Q: What does HSE06 ΔSCF on r2SCAN+rVV10 geometries give for a surface Hf atom (bonded to 6 O, and to F of the adsorbate; 1.2 Å below the adsorbate-free surface's top heavy atom) beside intact adsorbed SF6 on bare m-HfO2(-111) surface (adsorbate coverage of 0.76 per nm²) (remark: its lab check passed, but had no case like this; its calibration, in a metal, may not carry over; less sure for a transition metal in a compound)?
A: The Hf 4f7/2 XPS binding energy referred to the vacuum level of the surface before adsorption and calibrated to a single measured peak is 21.86 eV.